Computed values

Crystal	Symmetry	Method	D(E) averaged from about 0.4 eV below to about 0.4 eV above EF [states/eV per atom]
Ta3V2N5	P-6m2	DFT (r2SCAN)	0.094